First-principles data

- α-cristobalite SiO2(101) surface with 4.9 single silanol groups per nm², surface O atom (bonded to Si, and to Ta of the adsorbate; 0.3 Å below the adsorbate-free surface's top heavy atom) beside the adsorbed product of the step O-H* + TaCl5 → O-TaCl4* + HCl, at a coverage of 0.61/nm²: r²SCAN on r²SCAN+rVV10 geometries (remark: the product may have lower forms) initial-state Bader charge of O (no core hole) -1.36 e, Bader charge on O in the core-hole state, including the charge of the hole -0.82 e